Simulation summary

When cubic BeTe (beryllium telluride) (F-43m, #216) is calculated with HSE03, the calculated band gap Eg is 2.52 eV. When it is measured, the band gap is 2.8 eV.

We ran PBE on tetragonal AgAsMn (P4/nmm, #129) and found that its calculated band gap Eg is 0.00 eV.